Computed values

At the PET-OMat-S (machine-learned potential) level, a Sn-on-vanadium substitution (8-fold site) in V3Mn4Si in R-3m (site fraction 1/12) shows a substitution energy of 1.46 eV.